DFT results

crystal	symmetry	case	method	⁶⁹Ga quadrupole coupling constant [MHz]	net spin within the atom's Voronoi cell [electrons]
wurtzite GaN	P63mc	Pt on Ga's site, charge 0, spin 3/2, about C3v symmetry, nucleus: Ga with 4 N at 1.95 to 1.96 Å, 5.17 Å from the atom with the most spin	r²SCAN on HSE06 geometries	3.23	0.000